{"formula": "hcp Ru twin boundary with twin plane (32-52)", "xc": "r2SCAN", "d_min(Ru-Ru) [Å]": 2.34}